{"formula": "In₃AlGaPAs₄", "sg": "C2, #5", "xc": "HSE06", "mixing energy relative to In₃Al₂PAs₄ and In₃Ga₂PAs₄ in the Imm2 structure [meV per atom]": 0.893}